crystal & space group & system & method & cell parameter a [Å] & ⟨dNN⟩ (dopant site, 6-fold coordination) [Å] & ΔV/V (per-atom volumes) [%] \\
\hline
rock salt scandium monoselenide & No. 225 & Nb_Sc, on 1 of 16 sublattice sites & r²SCAN & 5.460 & 2.788 & -0.072 \\